{"compound": "molybdenite (MoS2)", "space_group": "P6_3/mmc", "system": "Cl(S), chemical potentials referenced to the elemental phases", "method": "rev-vdW-DF2 with HSE06 band edges", "remark": "not checked against measurements", "energy of defect formation with the Fermi level at the gap centre [eV]": 0.84, "favoured charge state with the Fermi energy at the middle of the band gap [e]": 1}